First-principles data

Q: What does HSE give for Sn on a lattice site complexed with the vacancy in diamond cubic Si in Fd-3m, #227 (q = -1, S = 1/2, ~C_2h) (remark: sensitive to the k-mesh)?
A: The spin population summed over all Si atoms is 1.01 electrons and the spin population summed over all Sn atoms is -0.01 electrons.